First-principles data

crystal; system; theory; remark; harmonic free energy of adsorption at 10 Pa (200 °C) [eV]; harmonic free energy of adsorption at 10 Pa (300 °C) [eV]; harmonic free energy of adsorption at 10 Pa (400 °C) [eV]
Ru(chd)(CO)3 adsorbed on Al/Ru-terminated RuAl(110); chd: 1,3-cyclohexadiene; r²SCAN+rVV10//rev-vdW-DF2; "the same calculation in rev-vdW-DF2 missed its lab check on binding energies; the slab's lower magnetic state isn't used"; -2.75; -2.41; -2.08
CH3F adsorbed on Rh(100); -; r²SCAN+rVV10//rev-vdW-DF2; the same calculation in rev-vdW-DF2 missed its lab check on binding energies; 0.62; 0.81; 1.00
atomic Cl adsorbate on the NiAl(100) surface with Al termination; -; rev-vdW-DF2; this method missed its lab check on binding energies; -3.33; -3.13; -2.92
Al(dmap)(CH3)2 adsorbed on Al/Cu-terminated θ-CuAl2(101); dmap: 1-dimethylamino-2-propoxide; optB88-vdW//rev-vdW-DF2; the same calculation in rev-vdW-DF2 missed its lab check on binding energies; -0.18; 0.10; 0.37
CH3OH* on Al-terminated D0₂₃ (tI16) ZrAl3(110); -; optB88-vdW//rev-vdW-DF2; the same calculation in rev-vdW-DF2 missed its lab check on binding energies; 0.38; 0.61; 0.84
HCHO on Al-terminated Ni2Al3(10-11); -; r²SCAN+rVV10//rev-vdW-DF2; the same calculation in rev-vdW-DF2 missed its lab check on binding energies; -1.46; -1.20; -0.94
cyclo-CH(SiH3)CHCHCHCH adsorption structure on Ti5Si3(0001) with Si/Ti surface termination; -; rev-vdW-DF2; "this method missed its lab check on binding energies; the program warned about an electronic state; some starts fell apart, so it may be short-lived"; -1.31; -1.02; -0.74
adsorbed N2H4 on Ir(100); -; r²SCAN+rVV10//rev-vdW-DF2; the same calculation in rev-vdW-DF2 missed its lab check on binding energies; -0.90; -0.63; -0.37
cyclo[C(CHCH3)CHCHCHCH] adsorbed on Ni/Si-terminated NiSi(010) (axes b < a < c); -; rev-vdW-DF2; this method missed its lab check on binding energies; -1.59; -1.27; -0.96
Al(C2H5)2(hfac) adsorbed on Al/Cu-terminated η2-CuAl(001) (axes b < c < a); hfac: hexafluoroacetylacetonate; rev-vdW-DF2; this method missed its lab check on binding energies; -1.28; -0.95; -0.62
CH3CH2CH3 adsorbed on Co/Si-terminated CoSi2(110); -; rev-vdW-DF2; this method missed its lab check on binding energies; 0.71; 0.92; 1.14
MoOI3 adsorbed on Mo/Si-terminated tetragonal MoSi2(110); -; rev-vdW-DF2; this method missed its lab check on binding energies; -3.93; -3.61; -3.30
Si2Cl6 adsorbed on Sc/Si-terminated ScSi(010) (axes c < a < b); -; r²SCAN+rVV10//rev-vdW-DF2; "the same calculation in rev-vdW-DF2 missed its lab check on binding energies; some starts fell apart, so it may be short-lived"; -2.48; -2.22; -1.97
CH3OH on Hf/N-terminated HfN(100); -; optB88-vdW//rev-vdW-DF2; the same calculation in rev-vdW-DF2 missed its lab check on binding energies; 0.22; 0.46; 0.69